Within ωB97M-V/SMD//B3LYP-D4, Si–N bond scission in Si(NH2)3-NHCH3, a molecular model of SiCN, via acidic hydrolysis with H3O⁺ in water (3 additional explicit water molecules, 1 M etchant, associative mechanism) (remark: this method missed its lab check) is found to have a relative electronic energy of the product complex (separated reactants set to zero) of -222.3 kJ mol⁻¹.
Within ωB97M-V/SMD//B3LYP-D4, the aqueous cleavage of the Ge-O bond of Ge(OH)3-OSi(OH)3 (a cluster model of SiGe's oxide) by HF with H3O⁺ (3 further explicit waters, etchant at 1 mol/L, its parts already together, associative path) (remark: this method missed its lab check) is found to have a relative electronic energy of the product complex (separated reactants set to zero) of -65.5 kJ mol⁻¹.
Si-N bond scission by aqueous HF in Si(OH)2F-NHSiH3 (a model cluster for Si3N4) (3 additional explicit water molecules, 1 M etchant, associative mechanism) was studied in ωB97M-V/SMD//B3LYP-D4 (remark: this method missed its lab check), where its relative electronic energy of the product complex (separated reactants set to zero) equals -110.7 kJ mol⁻¹.
the aqueous cleavage of the In-O bond of In(OH)2(H2O)-OIn(OH)2(H2O) (a cluster model of In2O3) by HF2⁻ (3 further explicit waters, etchant at 1 mol/L, a path on which the metal first binds the new group) was studied in ωB97M-V/SMD//B3LYP-D4 (remark: this method missed its lab check; includes the metal's uptake of water; the metal may hold too few waters; forms with a further bridge, which can be much lower, were left out), where its relative electronic energy of the product complex (separated reactants set to zero) equals -132.4 kJ mol⁻¹.
Within ωB97M-V/SMD//B3LYP-D4, aqueous Si-O scission with H2F3⁻ as the etching species (Si(OSiH3)2(OH)-OSiH3 cluster for SiO2) (3 additional explicit water molecules, 1 M etchant, associative mechanism) (remark: this method missed its lab check) is found to have a relative electronic energy of the product complex (separated reactants set to zero) of -58.2 kJ mol⁻¹.
Within ωB97M-V/SMD//B3LYP-D4, HCl-mediated Ga–P bond scission in the GaP model cluster GaCl2(H2O)-PH2 in water (route starting with metal binding of the new group, in 1 M pre-associated etchant with 3 extra explicit solvent waters) (remark: this method missed its lab check; includes the metal's uptake of water; the metal may hold too few waters) is found to have a relative electronic energy of the product complex (separated reactants set to zero) of -81.5 kJ mol⁻¹.
Within ωB97M-V/SMD//B3LYP-D4, the aqueous oxidation of the Si-As bond of Si(OH)3-AsH2 (a cluster model of arsenic-doped silicon) by H2O2 (3 further explicit waters, etchant at 1 mol/L, multistep oxidation) (remark: this method missed its lab check) is found to have a relative electronic energy of the product complex (separated reactants set to zero) of -447.6 kJ mol⁻¹.
Within ωB97M-V/SMD//B3LYP-D4, the aqueous cleavage of the Sn-O bond of Sn(OH)3-OSn(OH)2CH3 (a cluster model of a tin-oxo resist) by HF with H3O⁺ (route starting with metal binding of the new group, in 1 M pre-associated etchant with 3 extra explicit solvent waters) (remark: this method missed its lab check; includes the metal's uptake of water; the metal may hold too few waters; forms with a further bridge, which can be much lower, were left out) is found to have a relative electronic energy of the product complex (separated reactants set to zero) of -172.0 kJ mol⁻¹.